First-principles data

monoclinic CaMgCl₄ (C2/m) | r²SCAN+rVV10 | MgCl₂–CaCl₂ mixing energy (P3̄m1 endmembers as reference) 22.47 meV atom⁻¹